| formula | symmetry | case | method | remark | result |
|---|---|---|---|---|---|
| CuAu14Ge | Amm2 | - | GGA-PBEsol | - | density of states N(E) averaged over approximately E_F ± 0.4 eV 0.324 states/eV per atom |
| CaPdRhGe2 | I-4m2 | neutral Rh vacancy, 25-atom cell | GGA-PBEsol | - | density of states N(E) averaged over approximately E_F ± 0.4 eV 0.478 states/eV per atom |
| Ti4HfC2N3 | C2/m | V_N (q = 0) (next to 1 Hf and 5 Ti), 30 atoms per supercell | r2SCAN+SOC | - | density of states N(E) averaged over approximately E_F ± 0.4 eV 0.324 states/eV per atom |
| GaAu2BaGe | Cmme | In_Ga, substitution level 1/6 | HSE | - | density of states N(E) averaged over approximately E_F ± 0.4 eV 0.414 states/eV per atom |
| W2OF8 | C2/m | Nb_W, substitution level 1/6 | rVV10 | - | density of states N(E) averaged over approximately E_F ± 0.4 eV 0.513 states/eV per atom |
| fcc Ir | Fm-3m | Cr_Ir, substitution level 1/27 | HSE03 | - | density of states N(E) averaged over approximately E_F ± 0.4 eV 0.657 states/eV per atom |
| CuCa2O3 | Immm | As_O (next to 1 Cu), substitution level 1/15 | vdW-DF2 | - | density of states N(E) averaged over approximately E_F ± 0.4 eV 0.257 states/eV per atom |
| NiCu2SiO5 | C2/m | - | r²SCAN | doubtful | density of states N(E) averaged over approximately E_F ± 0.4 eV 0.275 states/eV per atom; spin polarization P close to the Fermi level 7.68 % |
| Au3Cu | Pm-3m | - | r²SCAN | - | density of states N(E) averaged over approximately E_F ± 0.4 eV 0.260 states/eV per atom |
| Sc8CN3S3 | R-3m | neutral N interstitial, 30-atom cell | r2SCAN+D3(BJ) | - | density of states N(E) averaged over approximately E_F ± 0.4 eV 0.283 states/eV per atom |
| ordered Ba0.8Sr0.2Au | P4/mmm | Cd_Au (site 1 of 3), doped with 10% cadmium | rMS-RPBEl | - | density of states N(E) averaged over approximately E_F ± 0.4 eV 0.733 states/eV per atom |
| Al4NiPtRu2 | P4/mmm | - | PBEsol+SOC | - | density of states N(E) averaged over approximately E_F ± 0.4 eV 0.336 states/eV per atom |
| LiCa5 | P-1 | - | HSE | doubtful | density of states N(E) averaged over approximately E_F ± 0.4 eV 0.877 states/eV per atom |
| Ta4B3Sn | P63/mmc | - | TM | - | density of states N(E) averaged over approximately E_F ± 0.4 eV 0.257 states/eV per atom |
| SnPd2 | P-62m | - | BEEF-vdW | - | density of states N(E) averaged over approximately E_F ± 0.4 eV 0.307 states/eV per atom |
| ScHf2Co4Si4 | C2/m | Ti substituting for Hf, 1 in 6 | EV93 | - | density of states N(E) averaged over approximately E_F ± 0.4 eV 0.638 states/eV per atom |
| ZnPd4La | Cmmm | La_i (q = 0), 36 atoms per supercell | GGA-PBEsol | - | density of states N(E) averaged over approximately E_F ± 0.4 eV 0.393 states/eV per atom |
| W2Ir2PO9 | P1 | near pair | vdW-DF3-opt2 | - | density of states N(E) averaged over approximately E_F ± 0.4 eV 0.279 states/eV per atom |
| Mg2Rh | P-62m | Li substituting for Mg (12-fold site), 1 in 18 | GGA-PBEsol | - | density of states N(E) averaged over approximately E_F ± 0.4 eV 0.370 states/eV per atom |
| SnGaZr4N2 | P-6m2 | V_Sn (q = 0), 32 atoms per supercell | AM05 | - | density of states N(E) averaged over approximately E_F ± 0.4 eV 0.466 states/eV per atom |
| Co3FeB4 | Pm | Mn_Co (site 1 of 3), substitution level 1/12 | GGA-PBEsol | - | density of states N(E) averaged over approximately E_F ± 0.4 eV 0.638 states/eV per atom; spin polarization P close to the Fermi level -32.81 %; total spin moment per cell 5.759 μ_B; largest atomic spin magnetic moment 1.519 μ_B |
| YSi3 | I4/mmm | Ti substituting for Y (site 2 of 2), 12.5% Ti | HSE | - | density of states N(E) averaged over approximately E_F ± 0.4 eV 0.334 states/eV per atom |
| Mn2AlZn | P4/mmm | - | rSCAN | - | density of states N(E) averaged over approximately E_F ± 0.4 eV 0.493 states/eV per atom; spin polarization P close to the Fermi level -39.08 %; largest atomic spin magnetic moment 3.539 μ_B |
| Ga9In2Mg | P4/mmm | - | HSE12s | - | density of states N(E) averaged over approximately E_F ± 0.4 eV 0.366 states/eV per atom |